Simulation summary

LDA gives the lithium tantalum niobium oxide Li₂TaNbO₆ (space group R3) (remark: doubtful) a CBM effective mass of 1.15 mₑ.
PBE+D3(BJ) predicts that the lithium bismuth iodide LiBiI₄ (space group Imma) (-0.5% biaxial strain in the (001) plane) has a CBM effective mass of 0.37 mₑ.